Crystal & Space group & Method & Plasma frequency [eV] & Rms Fermi velocity [×10⁵ m/s] & Resistivity times mean free path [×10⁻¹⁶ Ω m²] & Lowest plasma frequency [eV] & Highest plasma frequency [eV] & Resistivity times mean free path along best axis [×10⁻¹⁶ Ω m²] \\
\hline
Rh$_{2}$PtCu & R3m & r2SCAN meta-GGA & 6.66 & 4.36 & 5.39 & 5.11 & 7.31 & 4.68 \\
NiRh$_{4}$Ga$_{3}$ & Pmmm & r2SCAN meta-GGA & 3.61 & 4.63 & 21.2 & 3.25 & 4.09 & 15.1 \\
LaPdAg2In4 & R-3m & r2SCAN meta-GGA & 4.69 & 6.70 & 15.8 & 3.47 & 5.19 & 13.1 \\
TiZnSn & Cmmm & r2SCAN meta-GGA & 3.62 & 4.19 & 16.9 & 3.22 & 3.83 & 15.1 \\
AgZn4 & Immm & r2SCAN meta-GGA & 8.64 & 13.1 & 9.03 & 7.52 & 9.35 & 7.94 \\
AcMg$_{6}$In$_{2}$ & P4/mmm & r2SCAN meta-GGA & 4.80 & 8.07 & 18.0 & 4.67 & 5.06 & 16.1 \\
NiCu6Ga & I4/mmm & r2SCAN meta-GGA & 6.98 & 7.84 & 8.30 & 6.09 & 7.38 & 7.64 \\
TiNbWZn & P4mm & r2SCAN meta-GGA & 3.90 & 3.28 & 11.4 & 3.57 & 4.06 & 10.2 \\